crystal & space group & functional & frequency of the lowest Γ-point optical mode [cm^-1] & highest Γ-point phonon frequency including LO–TO splitting [cm^-1] \\
\hline
KSi2BO6 & I41/a & r2SCAN+rVV10 & 42 & 1220 \\